Calculated properties

1. (NH$_{2}$ + H)/Si(100)-(2×1) (1 NH$_{2}$ and 1 H per dimer, all NH$_{2}$ on the same side of the row), reaction Si-H* + HfCl4 → Si-HfCl3* + HCl, 1.18 nm² supercell, gas pressure 10 Pa: transition-state theory on r²SCAN+rVV10 (remark: this method missed its lab check on sticking probabilities; with estimated vibrations) log10 of the net rate per site in s⁻¹, ignoring competing reactions (150 °C) -12.7, log10 of the net rate per site in s⁻¹, ignoring competing reactions (250 °C) -7.3, log10 of the net rate per site in s⁻¹, ignoring competing reactions (350 °C) -4.5, log10 of the net rate per site in s⁻¹, ignoring competing reactions (450 °C) -3.7
2. bare Mo(110), MoO2Cl2 adsorbed on a full inhibitor layer of octylphosphonic acid (bound by OctPO3H2 → PC8H18O3* + ½ H2; 5.9 per nm²), 1.54 nm² cell, gas at 10 Pa: transition-state theory on optB88-vdW//r²SCAN+rVV10 (remark: not checked against measurements; with estimated vibrations) log10 of the equilibrium fractional coverage by the intact molecule, ignoring reactions (400 °C) -8.5
3. (0001) surface of wurtzite CoO bearing 5.7 bridging OH groups per square nanometre, representing cobalt native oxide, reaction C2H5O* + H2O → EtOH + OH* at a full inhibitor layer of ethanol (bound by EtOH + OH* → C2H5O* + H2O; 5.7 per nm²), 1.40 nm² supercell, gas pressure 10 Pa: transition-state theory on HSE06-D3(BJ)//r²SCAN+rVV10 (remark: r2SCAN+rVV10 missed its lab check on layers' densities and losses; includes a rearrangement of the surface; the loss may only thin the layer; the reference surface relaxed to a lower form) log10 of the net rate per site in s⁻¹, ignoring competing reactions (150 °C) 1.9, log10 of the net rate per site in s⁻¹, ignoring competing reactions (250 °C) 1.6, log10 of the net rate per site in s⁻¹, ignoring competing reactions (350 °C) 1.5, log10 of the net rate per site in s⁻¹, ignoring competing reactions (450 °C) 1.3
4. amorphous Al$_{2}$O$_{3}$ with 7.2 OH per 100 Å² of surface, reaction O-[C8H11O2Si]* + MoCl5 → O-MoCl4* + [C8H11O2Si]Cl at a full inhibitor layer of trimethoxy(phenyl)silane (bound by SiPh(OMe)3 + H* → SiC8H11O2* + CH4O; 1.8 per nm²), 1.11 nm² supercell, gas pressure 10 Pa: transition-state theory on r²SCAN+rVV10 (remark: not checked against measurements; an unconfirmed saddle; one patch of a glass that a learned potential made; the slab has a lower form; with estimated vibrations) Arrhenius activation energy of the reaction from the adsorbed state (400 °C) 1.09 eV, log10 of the prefactor of the reaction from the adsorbed state in s⁻¹ (400 °C) 13.5, log10 of the rate constant of the reaction from the adsorbed state in s⁻¹ (400 °C) 5.3, log10 of the reaction probability per collision (400 °C) -5.3
5. clean TiN(100), Mo(CO)6 adsorbed on a full inhibitor layer of benzenethiol (bound by PhSH → C6H5S* + ½ H2; 2.8 per nm²), less one molecule per cell,, slab cell with a surface area of 1.78 nm²: transition-state theory on optB88-vdW//r²SCAN+rVV10 (remark: not checked against measurements; its electronic state is in doubt; with estimated vibrations) Arrhenius activation energy of molecular desorption (250 °C) 1.08 eV, log10 of the rate constant of molecular desorption in s⁻¹ (150 °C) 6.0, log10 of the rate constant of molecular desorption in s⁻¹ (250 °C) 8.5, log10 of the rate constant of molecular desorption in s⁻¹ (350 °C) 10.1
6. amorphous SiO2 with 4.1 OH per nm², GaCl3 adsorbed on a full inhibitor layer of (dimethylamino)trimethylsilane (bound by SiMe3(NMe2) + H* → SiC3H9* + C2H7N; 2.8 per nm²), 1.45 nm² cell: ωB97M-V//r²SCAN+rVV10 (remark: not checked against measurements; one patch of a glass that a learned potential made; the slab has a lower form) molecular adsorption energy (negative if bound) -0.68 eV
7. hydroxylated rutile SnO2(110), with 4.7 terminal OH and 4.7 bridging OH per nm², reaction O-H* + RuCp2 → O-Ru(C5H5)* + CpH (RuCp2 = bis(cyclopentadienyl)ruthenium), 1.29 nm² cell: optB88-vdW//r²SCAN+rVV10 (remark: r2SCAN+rVV10 missed its lab check on barriers; an electron probably moves on adsorption; other bonds change too; sensitive to the slab's thickness) activation barrier (from the adsorbed state) 1.64 eV
8. clean Cu(111) surface, bis(2,4-dimethylpentadienyl)ruthenium adsorbed on a full inhibitor layer of butanethiol (bound by BuSH → C4H9S* + ½ H2; 6.1 per nm²), less one molecule per cell,, slab cell with a surface area of 1.48 nm²: transition-state theory on r²SCAN+rVV10 (remark: not checked against measurements; with estimated vibrations) log10 of the rate constant of molecular desorption in s⁻¹ (150 °C) 12.8